wurtzite InN (P63mc), point defect Si_{In}, charge state +1
functional: r2SCAN meta-GGA
interatomic separation r(Si-N) for the 4 N atoms closest to Si: 1.81 angstrom
Si–N stretching force constant for the 4 nearest N neighbors: 8.9 eV/Å²